With PBEsol, we obtain for a neutral scandium vacancy defect (site 1 of 2) in Sc₂GaAl₃N₆ (#8) (36 atoms per supercell) (remark: doubtful) a net spin moment of the cell of 3 μB.

With PBEsol, we obtain for nitrogen replacing oxygen (site 3 of 4) in ZnSiO₃ (#44) (site fraction 1/30) a net spin moment of the cell of 1 μB and a largest spin moment on one atom of 0.468 μB.

With r2SCAN, we obtain for a neutral selenium antisite on the molybdenum site (site 1 of 3) in ordered W₀.₂₅Mo₀.₇₅Se₂ (#25) (24 atoms per supercell) (remark: doubtful: the moment doesn't fit the electron count, so bands are partly filled on this k-mesh) a net spin moment of the cell of 0.625 μB and a largest spin moment on one atom of 0.435 μB.

Calculations on nitrogen replacing oxygen (site 2 of 2) in ordered Hf₀.₅Zr₀.₅GeO₄ (#82) (site fraction 1/16) with LDA yield a net spin moment of the cell of 1 μB and a largest spin moment on one atom of 0.726 μB.